| Compound | Symmetry | System | Theory | Result |
|---|---|---|---|---|
| Ni2Pd5(101) surface | No. 139 | outermost layer Pd, subsurface Ni | r²SCAN | outer atoms move out from slab middle (Pd) -0.05 Å |
| FeB-type hafnium monosilicide | No. 62 | neutral Hf vacancy, Hf-rich regime | r²SCAN | defect formation energy 3.65 eV |